DFT results

## BiSb3Se6 [No. 6]
B1WC results
calculated VBM–CBM gap: 0.55 eV

## Au4Ag2ZnCd [No. 139]
PBEsol results
density of states within about 0.4 eV of the Fermi energy: 0.287 states/eV per atom
GH: 26.00 GPa
Hill Young's modulus EH: 73.38 GPa
maximum zone-centre vibrational frequency of the computational cell: 165.7 cm-1
Poisson's ratio νH in the Hill approximation: 0.411
aggregate compressional wave velocity VP: 3.432 km/s